Simulation summary

Task: estimate the GGA-PBE result for neutral interstitial O in MgO2Zn in No. 160 (28-atom supercell, referenced to the pure elements) (remark: doubtful: it includes the strain energy of another functional's geometry).
Answer: defect formation energy 1.8 eV